Calculated properties

- Ta₂Br₅Cl₃ [Cm, no. 8]: PBE+D3(BJ) cell parameter a 12.21 angstrom, unit-cell edge length b 6.925 angstrom, c-axis lattice parameter 8.613 angstrom
- Ba2PbHfO6 [Fm-3m]: r2SCAN cell parameter a 8.446 angstrom